Simulation summary

| formula | symmetry | theory | modulus of rigidity [GPa] | Young modulus [GPa] |
|---|---|---|---|---|
| MnCo3Ga4 | P4/mmm | DFT (r2SCAN) | 72 | 186 |
| NaSr₂Ta₃O₉ | P-3m1, #164 | DFT (r2SCAN) | 102 | 262 |